compound  functional  remark  reaction energy at infinite separation of the adsorbed species [eV]
scission of surface-bound CCHCCHCHCC into surface-bound CCHCHCCHC and a carbon adatom on Ru(0001)  r2SCAN+rVV10//rev-vdW-DF2  not checked against measurements  -0.81